Calculations on an O atom (bonded to 1 In and 2 Ga; 3.11 Å from the defect) (the higher in coupling of 2 such) at an O vacancy holding one H (charge -1; as H on metal; the missing O was bonded to 3 In and 1 Zn; nearest metals Zn at 1.6 Å, In at 1.9 Å, In at 2.4 Å, In at 2.4 Å and Ga at 3.5 Å) in a-InGaZnO4 with r2SCAN meta-GGA (remark: such values missed their lab check; a learned potential made the glass; metals trap two of the electrons, and in HSE06 such forms are almost never as stable as charge +1) yield a quadrupole coupling C_Q of ¹⁷O of 5.21 MHz and a field-gradient asymmetry η of 0.38.